BiHfNi (space group Pmma) by r²SCAN → density 11.01 g/cm³, energy above competing phases -55 meV/atom, cohesive energy 4.83 eV/atom, states at Fermi level 0.50 per eV per atom
Nb4Se10W (space group R3m) by r²SCAN+rVV10 → density 6.75 g/cm³, energy above competing phases 13 meV/atom, cohesive energy 5.08 eV/atom, states at Fermi level 0.32 per eV per atom
AsTeZr (space group Immm) by r²SCAN+rVV10 → density 6.84 g/cm³, energy above competing phases -12 meV/atom, cohesive energy 4.87 eV/atom, states at Fermi level 0.11 per eV per atom
Ti3Re2Cd (space group P4/mmm) by r²SCAN → density 10.65 g/cm³, energy above competing phases 2 meV/atom, states at Fermi level 0.71 per eV per atom
Pb3Ti2O7 (space group I4/mmm) by vdW-DF-cx → density 8.70 g/cm³, energy above competing phases 38 meV/atom
As2PdY2 (space group P63mc) by r²SCAN → density 6.55 g/cm³, energy above competing phases 23 meV/atom, cohesive energy 5.10 eV/atom, states at Fermi level 0.14 per eV per atom
B3NiRh3 (space group Pnma) by r²SCAN → density 9.73 g/cm³, energy above competing phases 96 meV/atom, cohesive energy 5.94 eV/atom, states at Fermi level 0.51 per eV per atom
Ti4C3 (space group Cmmm) by r²SCAN → density 4.69 g/cm³, energy above competing phases 40 meV/atom, cohesive energy 6.85 eV/atom, states at Fermi level 0.43 per eV per atom
Ba2CuO4Sc (space group P4/mmm) by r²SCAN+U+rVV10 → density 5.53 g/cm³, energy above competing phases -38 meV/atom
calcium selenite (space group P21/c) by r²SCAN → density 3.91 g/cm³, energy above competing phases -84 meV/atom, cohesive energy 4.66 eV/atom
Ba2Cu2S3 (space group C2/m) by r²SCAN → density 4.57 g/cm³, energy above competing phases 69 meV/atom, cohesive energy 4.39 eV/atom
SrAl2Sb2O7 (space group R-3) by r²SCAN → density 4.28 g/cm³, energy above competing phases 19 meV/atom, cohesive energy 5.35 eV/atom
Co3DyFeGa (space group P2/m) by r²SCAN → density 8.85 g/cm³, energy above competing phases 57 meV/atom, states at Fermi level 0.55 per eV per atom
Au5Sn (space group R32) by r²SCAN → density 16.60 g/cm³, energy above competing phases 36 meV/atom, cohesive energy 3.40 eV/atom, states at Fermi level 0.28 per eV per atom; vs lab value: density = 16300 kg/m³ (ζ')
TiTa3Si2 (space group Fmm2) by r²SCAN → density 11.29 g/cm³, energy above competing phases -8 meV/atom, states at Fermi level 0.59 per eV per atom
AgAsIn2Se2 (space group I-4m2) by r²SCAN+rVV10 → density 5.68 g/cm³, energy above competing phases 15 meV/atom, cohesive energy 3.26 eV/atom
Fe2Al (space group P-3m1) by r²SCAN → density 6.23 g/cm³, energy above competing phases -23 meV/atom, cohesive energy 4.53 eV/atom, states at Fermi level 0.37 per eV per atom
AgAsSe (space group Pnma) by r²SCAN+rVV10 → density 5.78 g/cm³, energy above competing phases 48 meV/atom, cohesive energy 3.04 eV/atom, states at Fermi level 0.08 per eV per atom
GaMn4O24Sb4Sr7 (space group P1) by HSE06 → density 5.80 g/cm³, energy above competing phases 66 meV/atom
Zr8In4CN3 (space group P-3m1) by r²SCAN → density 7.28 g/cm³, energy above competing phases 1 meV/atom, cohesive energy 5.94 eV/atom, states at Fermi level 0.40 per eV per atom
Co2Ge2Pr (space group I4/mmm) by r²SCAN → density 7.94 g/cm³, energy above competing phases -28 meV/atom, states at Fermi level 0.56 per eV per atom
In3PSSe2 (space group Cm) by r²SCAN+rVV10 → density 5.68 g/cm³, cohesive energy 3.34 eV/atom, states at Fermi level 0.152 per eV per atom
stannite copper zinc silicon sulfide (space group I-42m) by r²SCAN+rVV10 → density 4.09 g/cm³, energy above competing phases -15 meV/atom, cohesive energy 4.05 eV/atom; vs lab value: Cu2ZnSiS4 (orthorhombic wurtz-stannite, Pmn21): density = 3.97 g/cm³ (calculated from X-ray cell)
InO5V2 (space group Cmcm) by HSE06 → density 5.13 g/cm³, energy above competing phases 64 meV/atom